Calculated properties

When MgRb2Te2 (Ibam, #72) is calculated with r2SCAN+rVV10, the energy separation between the two highest valence bands is 0.17 eV.

We ran r2SCAN on La2B4O9 (P-1, #2) and found that its energy separation between the two highest valence bands is 0.05 eV.

We ran r2SCAN+rVV10 on Mg2Cs3GeBr9 (P-3m1, #164) and found that its energy separation between the two highest valence bands is 0.43 eV.

When C10H28Cl4P4Si (P-1) is calculated with r2SCAN+rVV10, the energy separation between the two highest valence bands is 0.05 eV.

When Nb6Mg3O11 (P-3m1, #164) is calculated with r2SCAN, the energy separation between the two highest valence bands is 0.00 eV.

We ran r2SCAN+rVV10 on GeSb2Se4 (R-3m, #166) and found that its energy separation between the two highest valence bands is 1.06 eV.

We ran r2SCAN+rVV10 on C10H11Cl2N3Pd (P-1, #2) and found that its energy separation between the two highest valence bands is 0.03 eV.

We ran r2SCAN+rVV10 on C2H8I2N4S2 (C2/c, #15) and found that its energy separation between the two highest valence bands is 0.11 eV.

When Li2CsBr3 (Pbcn, #60) is calculated with r2SCAN+rVV10, the energy separation between the two highest valence bands is 0.00 eV.

We ran r2SCAN+rVV10 on KInSnCl6 (P312) and found that its energy separation between the two highest valence bands is 1.43 eV.

When BaLuAgSe2S (Cmcm) is calculated with r2SCAN+rVV10, the energy separation between the two highest valence bands is 0.07 eV.

When Sr2RbIO6 (R-3, #148) is calculated with r2SCAN, the energy separation between the two highest valence bands is 0.06 eV.

We ran r2SCAN on SrLuGe4N7 (P63mc) and found that its energy separation between the two highest valence bands is 0.00 eV.

When rubidium rhodizonate (RbC3O3) (C2/m, #12) is calculated with r2SCAN, the energy separation between the two highest valence bands is 0.11 eV.

When BiAcCs2Se4 (P2/m, #10) is calculated with r2SCAN+rVV10, the energy separation between the two highest valence bands is 0.28 eV.

We ran r2SCAN on calcium metatantalate (CaTa2O6) (C2/m, #12) and found that its energy separation between the two highest valence bands is 0.10 eV.